Computed values

r2SCAN+SOC gives CaPtAl4(110) (Cmcm) (film thickness 8.1 Å) (remark: doubtful: the cells may differ in a second way, such as a distortion that only some of them made, so their differences needn't come from the stated change) a workfunction of 3.7 eV.
PBEsol predicts that Sc5IrNi4 (P4/mmm) has a lowest optical phonon frequency at Γ (imaginary shown as negative) of 54.59 cm^-1.
r2SCAN predicts that MgPt2Ni (I4/mmm) has a DOS within ~0.2 eV of EF of 0.685 states/eV per atom, a mean Fermi velocity ⟨vF⟩ of 3.630 10⁵ m/s, a spin polarization P close to the Fermi level of -61.04 % and a largest on-site spin moment of 1.047 μ_B.
HSE06 predicts that PdAu2Cu2Zn2 (C2/m) has a calculated VBM–CBM gap of 0.0 eV.
PBEsol predicts that FrRbK2Br2Cl2 (P2/m) has a volume of 37 Å^3/atom.
r2SCAN-L gives an Al substitutional on Si (Al(Si)) in TiNb2Si2 (P4/mbm) (sublattice concentration 1/12) a DOS within ~0.4 eV of EF of 0.343 states/eV per atom.
PBEsol gives an As substitutional on Sb (As(Sb)) (site 5 of 6) in Ga5AlSb6 (Pm) (sublattice concentration 1/12) a calculated energy gap between occupied and unoccupied states of 0.016 eV.
PBEsol predicts that SrS3(100) (Aea2) (film thickness 13.5 Å) has a surface energy γ of 0.3 J m⁻².
r2SCAN gives BaCaPb (Pnma) a lattice parameter a of 8.945 angstrom, a unit-cell edge length b of 5.362 angstrom and a unit-cell parameter c of 9.729 angstrom.
PET-MAD-S 1.6 (machine-learned potential) gives V3W3N4 (P4mm) a lowest optical phonon frequency at Γ (imaginary shown as negative) of 70.85 cm^-1.
PBEsol predicts that the (010) surface of Mn6Rh5Pd (Cmmm) (6.4 Å film) has a net spin moment of 2.0 μB/atom.
HSE12 gives Nb substituting for Hf in Zn2HfO4 (Pbam) (1 in 4) (remark: doubtful) a calculated largest energy gap near the Fermi level of 2.380 eV.